ordered Ba$_{0.5}$Sr$_{0.5}$Sc$_2$S$_2$Se$_2$ in C222 | MS2 (remark: doubtful: it includes the strain energy of another functional's geometry) | excess enthalpy over a mechanical mixture of Cccm BaSc$_2$S$_2$Se$_2$ and Cccm SrSc$_2$S$_2$Se$_2$: 1.483 meV atom⁻¹